compound, system, method, remark, result
"Au(111) surface, no adsorbates or surface termination groups", "reaction H2 → H* + H* (dissociative adsorption), slab model with a 1.16 nm² lateral cell", r²SCAN+rVV10, this method missed its lab check on barriers, activation energy with respect to the adsorbed reactant 0.84 eV; saddle-point energy relative to the separated reactants 0.79 eV; ΔE‡_rev 0.64 eV; max(Ej − Ei) over all states i and later states j of the reaction path 0.84 eV
(110)-oriented germanium in which every top surface atom carries one H atom, "etch step (*Ge)(*GeH)2GeH + N2O(g) → (*GeH)2GeH-O-*Ge + N2(g) (N2O inserting O into the Ge-Ge back bond), simulation box with 1.36 nm² in-plane area", r²SCAN+rVV10, this method missed its lab check on barriers, "reaction barrier measured from the adsorbed initial state 2.30 eV; relative TS energy (separated reactants = 0) 2.16 eV; reverse activation barrier with respect to the adsorbed final state 4.63 eV; overall reaction barrier, taken as the greatest climb from any state to a later one on the energy profile including desorption 2.30 eV"
"hydroxylated monoclinic HfO₂(-111), with 2.3 terminal OH and 2.3 bridging OH per nm²", "reaction O-H* + GaMe3 → O-GaMe2* + CH4 (first ligand exchange), simulation box cross-sectional area: 1.31 nm2", RPBE//r²SCAN+rVV10, r2SCAN+rVV10 missed its lab check on barriers; other bonds change too, "ΔE‡ relative to the adsorbed reactants 0.27 eV; relative energy of the TS (separated reactants = 0) 0.64 eV; reverse activation barrier Ea,r with respect to the adsorbed products 1.00 eV; overall barrier for reaction and desorption, taken as the largest uphill energy difference from any earlier to any later state 0.64 eV"
β-Si3N4(0001) with 6.0 NH2 and 6.0 NH per nm², "etch step (*N)2(*NH)SiCl + HF(g) → (*N)2SiClF···*NH2 (HF adding across the Si-N back bond (to *NH)), 1.50 nm² cell", HSE06-D3(BJ)//r²SCAN+rVV10 with a CCSD(T) cluster correction, r2SCAN+rVV10 missed its lab check on barriers; a higher saddle may lie on the way, reaction barrier measured from the adsorbed initial state 1.83 eV
amorphous Al₂O₃ (7.2 OH/nm²), "etch step *Al + *OH + HF(g) → *Al-F + H2O(g) (HF turning OH into H2O), periodic surface cell, 1.11 nm² in area", ωB97M-V//r²SCAN+rVV10, "not checked against measurements; a barrierless path may exist; one patch of a glass that a learned potential made; other bonds change too; the surface is metastable, as it has a lower form", reaction barrier with respect to the adsorbed reactant 0.30 eV; transition-state energy vs. reactants at infinite separation -0.60 eV; reverse barrier height referenced to the adsorbed products 0.14 eV
α-cristobalite SiO₂(101) with a single-silanol density of 4.9 nm⁻², "reaction O-BBr2* + H2O → O-BBr(OH)* + HBr (co-reactant's ligand exchange; following O-H* + BBr3 → O-BBr2* + HBr; the grafted B is bonded to one O of the surface), simulation box cross-sectional area: 1.63 nm2", rev-vdW-DF2//r²SCAN+rVV10, r2SCAN+rVV10 missed its lab check on barriers, "ΔE‡ relative to the adsorbed reactants 0.40 eV; relative energy of the TS (separated reactants = 0) -0.66 eV; reverse activation barrier Ea,r with respect to the adsorbed products 0.28 eV; overall barrier for reaction and desorption, taken as the largest uphill energy difference from any earlier to any later state 0.50 eV"
bare ZrO₂(-111) in the monoclinic phase, "reaction GaMe3 → GaMe2* + Me* (dissociative adsorption), simulation box cross-sectional area: 1.33 nm2", HSE06-D3(BJ)//r²SCAN+rVV10, r2SCAN+rVV10 missed its lab check on barriers; the saddle may be that of another motion, ΔE‡ relative to the adsorbed reactants 0.52 eV; relative energy of the TS (separated reactants = 0) -1.20 eV; barrier ΔE‡ to the back reaction 0.12 eV; overall barrier Eb (biggest climb from any state to a downstream state in the energy diagram) 0.52 eV
otherwise H-terminated 4H-SiC(000-1), "reaction PH3(g) → PH2* + H* (dissociative adsorption) at two neighbouring top atoms (bare C and bare C), slab model with a 0.98 nm² lateral cell", RPBE//r²SCAN+rVV10, r2SCAN+rVV10 missed its lab check on barriers; a spin crossing wasn't calculated, activation energy with respect to the adsorbed reactant 0.00 eV; saddle-point energy relative to the separated reactants -0.97 eV; ΔE‡_rev 2.30 eV